* amorphous oxide of In and Ga in the atomic ratio 1:2, H atom (neighbours In at 1.84 Å (which has 4 O), In at 2.05 Å (5 O), Ga at 2.19 Å (3 O); nearest O at 2.64 and 2.72 Å) at an O vacancy holding one H (charge 0; as H on metal; the missing O was bonded to 2 In and 2 Ga; nearest metals Ga at 1.8 Å, In at 2.0 Å, In at 2.3 Å, Ga at 2.5 Å and Ga at 3.7 Å): LAK on r2SCAN geometries (remark: not checked against measurements; a learned potential made the glass; it may ionize in a larger cell; this form is never the stable one in HSE06) isotropic ¹H hyperfine coupling 66.1 MHz, principal ¹H hyperfine value (smallest in size) 57.6 MHz, principal ¹H hyperfine value (middle in size) 58.9 MHz, principal ¹H hyperfine value (largest in size) 81.6 MHz
* oxygen vacancy near the interface of (110)-oriented GaAs with HfO2, d = 2.0 Å from interface 1 (upper GaAs(110)/a-HfO2 interface) into amorphous HfO2, coordinated by 3 Hf: hybrid DFT (HSE06) (remark: one site in one model; shallow levels aren't counted; a lower structure may be missing) stable charge with the Fermi level at the VBM of GaAs 2 e, stable charge with the Fermi level at the CBM of GaAs -2 e
* monoclinic zirconia (P2_1/c), Se at the O position, O site in a shell of 4 Zr, mean radius 2.21 Å, charge states +4 and +3 with net moments of 0 μB and 1 μB respectively, the +3 state being metastable: DD-r2SCAN + one-dimensional multiphonon theory with HSE06 coupling (remark: it has rearranged away from the named sites; one charge is never the lowest (negative U); the host also self-traps holes; the repulsion is overstated; depends on where the coupling is taken; such values missed their lab check badly, and real capture can be far faster) direct multiphonon capture cross-section at 300 K (hole capture at charge +3) 2.6e-24 cm²
* 3-atom In cluster on hydroxylated monoclinic HfO2(-111), with 2.3 terminal OH and 2.3 bridging OH per nm², no reaction with the surface: DFT (PBEsol) (remark: the same calculation in r2SCAN+rVV10 missed its lab check) energy of the heaped or upright form less the flat-lying form 0.22 eV
* substitutional Mg on the Al site at the Σ5 (310)[001] symmetric tilt grain boundary in L1₂-ordered Al3Sc, Al substitutional site, 0.9 Å off the boundary plane, 1 solute/1.06 nm²: DFT (r2SCAN) (remark: not checked against measurements) segregation energy from a substitutional site in bulk Al3Sc (negative if bound) -0.29 eV
* vitreous GeSe, reaction Ge-Ge + HF → Ge-F + H-Ge of one molecule with one Ge-Ge bond, at one 2.5 Å bond picked for a low product, with the attacked Ge bonded to 3 Se and 1 Ge, and the leaving Ge to 4 Ge at angles of 82°, 107° and 112° to the bond: r2SCAN+rVV10 (remark: barely checked against measurements; a learned potential made the glass; probably about 0.2 eV too low, to judge by coupled cluster on molecules) transition-state energy (relative to the free gas and the empty glass) 1.22 eV, activation barrier (from the molecule's lowest state beside the bond) 1.17 eV
* Cl-decorated V_N near the interface between SiO2 and GaN(1-100), 0.5 Å deep in GaN, measured from interface 1: HISS (remark: one site in one model; includes a wider rearrangement of the stack; its depth differs with its charge; not checked against measurements) binding energy (positive if bound) relative to a free Cl atom (charge +1 before and after) 1.36 eV, binding energy (positive if bound) relative to a free Cl atom (Fermi level at the CBM of GaN) 2.49 eV
* amorphous InGaZnO_x (In/Ga/Zn molar ratio 3/1/2), O atom (bonded to 2 In and 2 Ga; 3.00 Å from the defect) at an O vacancy (charge 0; the missing O was bonded to 3 In and 1 Ga; nearest metals In at 1.5 Å, Ga at 1.8 Å, In at 2.3 Å, In at 2.4 Å and Zn at 3.0 Å): LAK on r2SCAN geometries (remark: such values missed their lab check; a learned potential made the glass; it may ionize in a larger cell) quadrupole coupling C_Q of ¹⁷O -2.71 MHz